DFT results

r2SCAN meta-GGA predicts that orthorhombic Ga<sub>2</sub>CoFe<sub>5</sub> in No. 55 has a states at the Fermi level per eV per atom of its element (Fe 3d) of 0.36, a states at the Fermi level per eV per atom of its element (Co 3d) of 0.34, a states at the Fermi level per eV per atom of its element (Ga 4s) of 0.017 and a states at the Fermi level per eV per atom of its element (Ga 4p) of 0.26.
r2SCAN meta-GGA gives monoclinic ScEuGe<sub>2</sub>O<sub>7</sub> in No. 5 an energy above hull of 13 meV/atom, a cohesive energy of 5.71 eV/atom and a density of 5.14 g/cm³.